[r2SCAN+rVV10] pristine W(110), reaction MoOF4 → MoOF3* + F*, 1.13 nm² cell (remark: this method missed its lab check on barriers; a lower path may exist; other bonds change too; the adsorbed molecule has a nearly broken bond): surface reaction barrier starting from the adsorbed state = 0.05 eV
[rev-vdW-DF2//r2SCAN+rVV10] HfF4(100) with a single HfF4 unit added, ligand transfer F* + SiHCl(CH3)2 → Cl* + SiHF(CH3)2, which hands Cl to the added Hf atom (originally bonded to 6 F), 1.52 nm² cell (remark: r2SCAN+rVV10 missed its lab check on barriers): E(TS) − E(adsorbed state) = 0.73 eV, saddle-point energy relative to the separated reactants = 0.09 eV, reverse barrier from the adsorbed products = 0.81 eV, effective activation energy Ea,eff (largest uphill climb from any state to a later one, desorption included) = 0.73 eV
[ωB97M-V//ωB97X-D3(BJ)] the gas-phase protolysis TaBr5 + HCl → TaBr4Cl + HBr (remark: this method missed its lab check on activation energies): ΔH‡ (298 K, singlet path, vs. separated reactants) = 16.6 kJ mol⁻¹
[DFT-r2SCAN] gold interstitial in amorphous TaN, relaxed from the largest voids, mean over sites (remark: a learned potential made the glass): q_Bader(Au) at the lowest-barrier saddle point = -0.65 e, volume assigned to gold by Bader partitioning at the transition state of the lowest-activation-energy hop = 21.1 Å^3, atomic magnetic moment of Au at the saddle of the minimum-barrier hop = 0.0 μB, distance between Au and the closest neighboring atom at the saddle point of the lowest-barrier jump = 2.29 Å
[r2SCAN on r2SCAN+rVV10 geometries] amorphous Zr2Al2O7, reaction Al-O + NH3 → Al-NH2 + H-O of one molecule with one Al-O bond, at one 1.83 Å bond picked for a low transition state, with the attacked Al bonded to 5 O, and the leaving O to 2 Al and 1 Zr at angles of 111° and 127° to the bond (remark: the same calculation in r2SCAN+rVV10 missed its lab check on reaction energies; a learned potential made the glass; other bonds change too; the search is unsure in glasses with a metal; the attacked bond doesn't fully break): reaction energy ΔE referenced to the isolated molecule and the bare glass, negative if favorable = 0.79 eV
[r2SCAN+rVV10//rev-vdW-DF2] nickel monosilicide (Pnma), (011) facet, outer planes as cut: Si2/Ni2/Ni2/Si2 at depths of 0.0/0.8/1.1/1.9 Å, axes: 5.2 × 3.4 × 5.6 Å (remark: not checked against measurements): specific surface energy = 1.96 J m-2
[RPBE//rev-vdW-DF2] the reaction CHNH2* → NH2* + CH* on Ir(111): Ea from the adsorbed reactant = 1.06 eV
[DD-PBE0 + transition-state theory with r2SCAN prefactors] O-site vacancy in amorphous quaternary In–Ga–Zn–O, In:Ga:Zn = 2:1:3, 162-atom sample no. 1 (remark: a learned potential made the glass; not checked against measurements; corrected for the glass's own relaxation): log₁₀(D / cm² s⁻¹) in charge state +2 at 100 °C = -25.6, log₁₀(D / cm² s⁻¹) in charge state +2 at 200 °C = -20.6, log₁₀(D / cm² s⁻¹) in charge state +2 at 300 °C = -17.3, log₁₀(D / cm² s⁻¹) in charge state +2 at 400 °C = -15.0
[HSE06 ΔSCF on r2SCAN geometries] diamond (carbon), complex of an interstitial H atom and an interstitial H atom, charge 0, atom: C with 1 H at 1.02 Å and 3 C at 1.50 Å, 1.0 Å from the defect (remark: such values missed their lab check; it made C-H's shift too negative): ΔEB(C 1s) relative to the perfect crystal = -1.48 eV
[RPBE ΔSCF on r2SCAN+rVV10 geometries] O(2×1)/Mo(110) with threefold-hollow adsorption at θ_O = 0.5, surface Mo atom (bonded to 2 O and 10 Mo, and to O of the adsorbate; 1.1 Å below the adsorbate-free surface's top heavy atom) beside reacted W(CO)6 (split into C5O5W (on Mo and O) and CO (on Mo)), coverage 0.89 per nm² (remark: its lab check passed, but had no case like this; other products may be lower): Mo 3d5/2 binding energy (referenced to the Fermi level, calibrated to one measured line) = 228.24 eV, Mo 3d5/2 core-level shift with respect to the substrate line = 0.34 eV
[DFT-r2SCAN] a-InGaZnO4, O atom (bonded to 1 In and 3 Zn; 3.85 Å from the defect) at an O vacancy holding one H (charge -1; as H on metal; the missing O was bonded to 3 In and 1 Ga; nearest metals Ga at 1.5 Å, Zn at 1.9 Å, Ga at 2.2 Å, Zn at 3.2 Å and Ga at 3.3 Å) (remark: not checked against measurements; a learned potential made the glass; metals trap two of the electrons, and in HSE06 such forms are almost never as stable as charge +1; without the cell's charged background, about 0.2 eV higher per unit of positive charge; with the core hole its sign may differ): O 1s binding energy shift in the initial-state approximation, relative to the O mean in the pristine film = 0.12 eV, defect-induced initial-state shift in the O 1s binding energy of the same atom = 0.10 eV
[r2SCAN on HSE06 geometries] wurtzite GaN (P63mc), Mn on Ga's site, charge -1, spin 5/2, about C3v symmetry, nucleus: Ga with 4 N at 1.95 Å, 5.18 Å from the atom with the most spin (remark: the isotropic part lacks core polarization; in a test radical the isotropic part was over 25% off the all-electron value): Fermi contact term for ⁶⁹Ga = 2.91 MHz, Ga-69 dipolar hyperfine constant A_dip (A∥ = A_iso + 2A_dip) = 0.26 MHz
[transition-state theory on HSE06-D3(BJ)//r2SCAN+rVV10] hydroxylated α-Al2O3(0001), with 15.3 bridging OH per nm², reaction O-H* + MgCp2 → O-Mg(C5H5)* + CpH (first ligand exchange), 1.37 nm² cell (remark: r2SCAN+rVV10 missed its lab check on barriers; a higher saddle may lie on the way): log10 k (s⁻¹) for barrier crossing from the adsorbed state, 100 °C = -0.4, log10 k (s⁻¹) for barrier crossing from the adsorbed state, 200 °C = 2.3, log10 k (s⁻¹) for barrier crossing from the adsorbed state, 300 °C = 4.1, log10 k (s⁻¹) for barrier crossing from the adsorbed state, 400 °C = 5.4
[PBEsol ΔSCF on r2SCAN+rVV10 geometries] amorphous SiO2 with 4.1 OH per nm², C atom (in C9H24HfN3; bonded to 3 H and C; one of 3 alike) of the adsorbed product of the step O-H* + Hf(NEtMe)4 → O-Hf(NEtMe)3* + HNEtMe, coverage 0.69 per nm² (remark: its lab check passed, but had no case like this; one small patch, and a learned potential made the glass; the surface is metastable, as it has a lower form; the product may have lower forms): C 1s XPS binding energy referred to the vacuum level of the surface before adsorption and calibrated to a single measured peak = 290.22 eV
[LDA on r2SCAN+rVV10 geometries] In_Li defect at the (11-20) 180° domain wall in R3c LiNbO3, the Y wall, charge +2, defect at (0.25, 0.25, 0.25) of the non-polar parent's rhombohedral cell, one defect per 82 Å² of wall (remark: not checked against measurements): energy barrier for moving the defect-free domain wall over the same wall area = 0.141 eV
[r2SCAN+rVV10] unsupported 6-cation-layer HfO2 (010) slab cleaved from the monoclinic P21/c phase, with 1 H2O taken up on each face per 26 Å² cell (remark: not checked against measurements; sensitive to the arrangement of H): percentage change from bulk in the separation of cation layers 1 and 2 (labelled from the surface whose vacuum level is higher) = -0.1 %, percentage change from bulk in the separation of cation layers 2 and 3 (labelled from the surface whose vacuum level is higher) = 0.3 %, percentage change from bulk in the separation of cation layers 3 and 4 (labelled from the surface whose vacuum level is higher) = -0.1 %, percentage change from bulk in the separation of cation layers 4 and 5 (labelled from the surface whose vacuum level is higher) = 0.3 %, percentage change from bulk in the separation of cation layers 5 and 6 (labelled from the surface whose vacuum level is higher) = 0.1 %
[DFT-r2SCAN] Lu-doped wurtzite Al0.83Sc0.17N with Lu on 12.5% of cation sites, stress-free, one quasi-random Al34Sc8Lu6N48 cell (remark: not checked against measurements): unit-cell parameter a = 3.267 Å, unit-cell edge c = 5.043 Å
[rev-vdW-DF2 with HSE06 band edges] Pb2ZrTiO6 (R3m), Sn on Pb's site, on the 3a site with 9 O neighbours at a mean 2.77 Å, with the pure elements as reservoirs (remark: not checked against measurements): defect formation energy with EF halfway between the VBM and CBM = 0.08 eV, preferred defect charge q with the electron chemical potential at mid-gap = 0.00 e
[CCSD(T)//ωB97X-D3(BJ)] gaseous SiMe2Et, name: ethyldimethylsilicon: electron affinity (adiabatic) = 0.97 eV
[DFT-r2SCAN] F impurity at the hcp Ru (10-12)[1-210] symmetric tilt GB, substituting for Ru, 5.84 solute atoms per nm² (remark: the solute changed the boundary's structure): shortest F–Ru interatomic distance = 2.13 Å, Bader partial charge on the F solute = -0.71 e, normal expansion relative to the clean grain boundary = -0.22 Å
[rev-vdW-DF2] 6 ML WSe2 with layer sequence (AbA)(BcB)(CaC)(AbA)(BcB)(CaC), sites lettered from the bottom, anions in capitals (remark: not checked against measurements): valence band maximum with respect to the top-surface vacuum level = -5.168 eV, EC − E_vac,top = -4.203 eV
[DFT-r2SCAN] deformation stacking fault I2 on the (0001) basal plane of a random hexagonal close-packed Ti0.5Zr0.5 alloy, without segregation (remark: this method missed its lab check; a lower, probably false magnetic state was set aside; this method probably overstates the magnetism): SFE = 239 mJ/m²
[ωB97M-V/SMD//B3LYP-D4 with no outer waters] neutral complex [Ba(HPO4)(H2O)8] in water, capped square antiprismatic, singlet, ligand bound by 1 phosphoryl O, protonated at phosphoryl O; ligand, in any protonation state: phosphate: HOMO energy level (E_HOMO) = -9.526 eV, E(LUMO) (may correspond to a diffuse state) = 0.312 eV, implicit solvation energy = -378.3 kJ mol⁻¹, μ = 31.35 D
[ωB97X-D3(BJ)] gas-phase ligand-exchange reaction In(CH3)3 + Zn(C2H5)2 → In(C2H5)(CH3)2 + Zn(C2H5)(CH3): reaction entropy change ΔS at 298 K and a pressure of 1 bar = 4.1 J/(mol K), change in zero-point energy on reaction = 0.0 kJ mol⁻¹